Simulation summary

formula & space group & functional & remark & result \\
\hline
ReIr$_5$ & Cmmm & OFR2 & - & density of states within about 0.2 eV of the Fermi level 0.784 states/eV per atom \\
Mg$_4$ZnCdO$_6$ & C2/m & r2SCAN+D3(BJ) & - & volume 9.9 Å³ per atom \\
silver aluminum ditelluride & Pmn2$_1$ & DFT (r2SCAN) & without LO-TO splitting & highest zone-center phonon frequency 359 cm⁻¹ \\
InHI & Immm & PET-MAD-S 1.6 (machine-learned potential) & - & volume 31.9 Å³ per atom \\